Calculated properties

Formula, Case, Method, Remark, "Trap energy ET − EV for the +2/0 transition, with respect to the a-In2O3 valence band [eV]"
O vacancy near the amorphous HfO2/amorphous In2O3 interface, "0.5 Å from interface 2 in a-In2O3, coordinated by 1 Hf and 2 In", r2SCAN, one site in one model; one charge is only metastable; the glass itself may hold the carrier; a nearby site is lower; a lower state of another sort isn't counted; not converged with the cell's size; a lower structure may be missing; the same calculation in HSE06 missed its lab check, 2.08